r2SCAN+rVV10 predicts that WCrSiN in Pmm2, No. 25 has an electronic density of states near the Fermi level (within about 0.2 eV) of 0.466 states/eV per atom, a ⟨v$_{F}$⟩ of 2.936 10⁵ m/s, a spin polarization near E$_{F}$ of 20.71 % and a maximum local spin moment of 1.665 μB.